At the PET-OMat-S (machine-learned potential) level, Ga substituting for Re in Cs2ReCl6 (space group Fm-3m) (1 in 4) shows a substitution energy E_sub of -1.5 eV.
At the r²SCAN level, Ga incorporated on the Hg sublattice (site 1 of 4) in CdHg3Te4 (space group Pmm2, no. 25) (1/12 substitution) (remark: doubtful) shows a substitution energy E_sub of 0.0 eV.
At the SevenNet-l3i5+D3(BJ) (machine-learned potential) level, O incorporated on the N sublattice in Ga4NPAs2 (space group I-4, no. 82) (1/4 substitution) shows a substitution energy E_sub of -1.8 eV.
According to PET-OMAD-S (machine-learned potential), Al incorporated on the Zn sublattice (site 1 of 3) in MgZn5O6 (space group R3, no. 146) (1/20 substitution) has a substitution energy E_sub of -3.0 eV.
According to PBE, Nb incorporated on the W sublattice (site 1 of 2) in W3MoSi8 (space group P2/m, no. 10) (1/6 substitution) (remark: doubtful: it includes the strain energy of another functional's geometry) has a substitution energy E_sub of -0.5 eV.
At the LDA level, Sn incorporated on the Hf sublattice (site 2 of 2) in Hf2ZrSe3Te3 (space group P3m1, no. 156) (1/8 substitution) (remark: doubtful: it includes the strain energy of another functional's geometry) shows a substitution energy E_sub of 3.0 eV.
According to PET-OMAD-S (machine-learned potential), Cd substituting for Sb (site 5 of 5) in BiSb5Se3Te6 (space group P1) (1 in 10) (remark: doubtful: it includes the strain energy of another functional's geometry) has a substitution energy E_sub of -0.3 eV.
At the PBEsol level, B incorporated on the Si sublattice (site 2 of 2) in SnGeSi2O8 (space group P1, no. 1) (1/4 substitution) shows a substitution energy E_sub of 3.7 eV.